SevenNet-0 (machine-learned potential) predicts that Ta-site Hf in monoclinic Ta$_{2}$W$_{3}$Mo$_{2}$ (C2/m) (1 in 8) has a substitution energy of 0.47 eV.